| Formula | Space group | Method | Result |
|---|---|---|---|
| UZr3C4 | I4/mmm | r²SCAN | electrical resistivity due to phonon scattering at 300 K in the direction of highest conductivity, calculated with r²SCAN 15.50 uOhm cm |
| Al3Li | P6_3/mmc | r²SCAN | electrical resistivity due to phonon scattering at 300 K in the direction of highest conductivity, calculated with r²SCAN 6.07 uOhm cm; ρ_max/ρ_min over crystal directions in r2SCAN 1.34; phonon-limited resistivity at 77 K from the Ziman formula (r2SCAN) 0.71 uOhm cm; r2SCAN phonon-limited TCR at 300 K 0.396 % per K; Drude mean free time of electrons at 300 K from the r2SCAN functional 10.5 fs; plasma energy ħω_p (r2SCAN) 8.00 eV |
| Mg3PbRh3 | R-3m | r²SCAN | electrical resistivity due to phonon scattering at 300 K in the direction of highest conductivity, calculated with r²SCAN 7.94 uOhm cm |
| CaIrSi3 | I4mm | r²SCAN | electrical resistivity due to phonon scattering at 300 K in the direction of highest conductivity, calculated with r²SCAN 28.07 uOhm cm |
| TaSb | P-6m2 | r²SCAN | electrical resistivity due to phonon scattering at 300 K in the direction of highest conductivity, calculated with r²SCAN 17.93 uOhm cm; ρ_max/ρ_min over crystal directions in r2SCAN 2.46; phonon-limited resistivity at 77 K from the Ziman formula (r2SCAN) 5.19 uOhm cm; r2SCAN phonon-limited TCR at 300 K 0.36 % per K; Drude mean free time of electrons at 300 K from the r2SCAN functional 64.7 fs; plasma energy ħω_p (r2SCAN) 1.60 eV |
| rocksalt BiY | Fm-3m | r²SCAN | electrical resistivity due to phonon scattering at 300 K in the direction of highest conductivity, calculated with r²SCAN 26.59 uOhm cm; ρ_max/ρ_min over crystal directions in r2SCAN 1; phonon-limited resistivity at 77 K from the Ziman formula (r2SCAN) 4.78 uOhm cm; r2SCAN phonon-limited TCR at 300 K 0.35 % per K; Drude mean free time of electrons at 300 K from the r2SCAN functional 42.9 fs; plasma energy ħω_p (r2SCAN) 2.07 eV |
| TiP-type ZrAs | P63/mmc | r²SCAN | electrical resistivity due to phonon scattering at 300 K in the direction of highest conductivity, calculated with r²SCAN 32.29 uOhm cm; ρ_max/ρ_min over crystal directions in r2SCAN 1.61; phonon-limited resistivity at 77 K from the Ziman formula (r2SCAN) 5.30 uOhm cm; r2SCAN phonon-limited TCR at 300 K 0.37 % per K; Drude mean free time of electrons at 300 K from the r2SCAN functional 15.2 fs; plasma energy ħω_p (r2SCAN) 2.95 eV |
| CdOSc3 | Pm-3m | r²SCAN | electrical resistivity due to phonon scattering at 300 K in the direction of highest conductivity, calculated with r²SCAN 23.57 uOhm cm; ρ_max/ρ_min over crystal directions in r2SCAN 1; electron-phonon resistivity at 77 K in the Ziman approximation 1.99 uOhm cm; r2SCAN phonon-limited TCR at 300 K 0.41 % per K; Drude mean free time of electrons at 300 K from the r2SCAN functional 24.7 fs; plasma energy ħω_p (r2SCAN) 2.90 eV |
| Hg2LiMg | Fm-3m | r²SCAN | electrical resistivity due to phonon scattering at 300 K in the direction of highest conductivity, calculated with r²SCAN 9.20 uOhm cm; ρ_max/ρ_min over crystal directions in r2SCAN 1; phonon-limited resistivity at 77 K from the Ziman formula (r2SCAN) 2.00 uOhm cm; r2SCAN phonon-limited TCR at 300 K 0.35 % per K; Drude relaxation time at 300 K 7.2 fs; plasma energy ħω_p (r2SCAN) 8.61 eV |
| B2Co2LaNi | Cmmm | r²SCAN | electrical resistivity due to phonon scattering at 300 K in the direction of highest conductivity, calculated with r²SCAN 9.52 uOhm cm; ρ_max/ρ_min over crystal directions in r2SCAN 3.63; phonon-limited resistivity at 77 K from the Ziman formula (r2SCAN) 2.41 uOhm cm; r2SCAN phonon-limited TCR at 300 K 0.39 % per K; Drude mean free time of electrons at 300 K from the r2SCAN functional 16.6 fs; plasma energy ħω_p (r2SCAN) 4.16 eV |
| GaMgPd2 | Fm-3m | r²SCAN | electrical resistivity due to phonon scattering at 300 K in the direction of highest conductivity, calculated with r²SCAN 9.34 uOhm cm; ρ_max/ρ_min over crystal directions in r2SCAN 1; electron-phonon resistivity at 77 K in the Ziman approximation 1.95 uOhm cm; r2SCAN phonon-limited TCR at 300 K 0.35 % per K; Drude mean free time of electrons at 300 K from the r2SCAN functional 8.6 fs; plasma energy ħω_p (r2SCAN) 7.80 eV |
| Sb3SiZr2 | P-4m2 | r²SCAN | electrical resistivity due to phonon scattering at 300 K in the direction of highest conductivity, calculated with r²SCAN 21.56 uOhm cm; ρ_max/ρ_min over crystal directions in r2SCAN 5.81; phonon-limited resistivity at 77 K from the Ziman formula (r2SCAN) 4.68 uOhm cm; r2SCAN phonon-limited TCR at 300 K 0.36 % per K; Drude relaxation time at 300 K 14.3 fs; plasma energy ħω_p (r2SCAN) 3.38 eV |
| BeNi2Si2 | P-3m1 | r²SCAN | electrical resistivity due to phonon scattering at 300 K in the direction of highest conductivity, calculated with r²SCAN 6.13 uOhm cm; ρ_max/ρ_min over crystal directions in r2SCAN 1.22; phonon-limited resistivity at 77 K from the Ziman formula (r2SCAN) 0.51 uOhm cm; temperature coefficient of the phonon-limited resistivity at 300 K 0.43 % per K; Drude mean free time of electrons at 300 K from the r2SCAN functional 24.7 fs; plasma energy ħω_p (r2SCAN) 5.33 eV |
| Li2PdSb | F-43m | r²SCAN | electrical resistivity due to phonon scattering at 300 K in the direction of highest conductivity, calculated with r²SCAN 14.22 uOhm cm; ρ_max/ρ_min over crystal directions in r2SCAN 1; phonon-limited resistivity at 77 K from the Ziman formula (r2SCAN) 2.61 uOhm cm; r2SCAN phonon-limited TCR at 300 K 0.359 % per K; Drude mean free time of electrons at 300 K from the r2SCAN functional 9.5 fs; plasma energy ħω_p (r2SCAN) 6.02 eV |
| MgIrCuBe | F-43m | r²SCAN | electrical resistivity due to phonon scattering at 300 K in the direction of highest conductivity, calculated with r²SCAN 7.13 uOhm cm; ρ_max/ρ_min over crystal directions in r2SCAN 1; phonon-limited resistivity at 77 K from the Ziman formula (r2SCAN) 1.17 uOhm cm; temperature coefficient of the phonon-limited resistivity at 300 K 0.38 % per K; Drude mean free time of electrons at 300 K from the r2SCAN functional 13.5 fs; plasma energy ħω_p (r2SCAN) 7.14 eV |
| TaTc3WZr | P3m1 | r²SCAN | electrical resistivity due to phonon scattering at 300 K in the direction of highest conductivity, calculated with r²SCAN 5.26 uOhm cm; ρ_max/ρ_min over crystal directions in r2SCAN 1.03; phonon-limited resistivity at 77 K from the Ziman formula (r2SCAN) 0.68 uOhm cm; r2SCAN phonon-limited TCR at 300 K 0.374 % per K; Drude mean free time of electrons at 300 K from the r2SCAN functional 31.7 fs; plasma energy ħω_p (r2SCAN) 5.36 eV |